Calculated properties

* gas-phase reaction Ti(iBu)(NMe2)3 → TiH(NMe2)3 + Me2C=CH2: PBE0-D3(BJ) imaginary frequency of the transition state (absolute value) 139 cm⁻¹, C-H distance of the breaking bond at the TS 1.987 Å, Ti-C distance of the breaking bond at the TS 2.460 Å, Ti-H distance of the forming bond at the TS 1.729 Å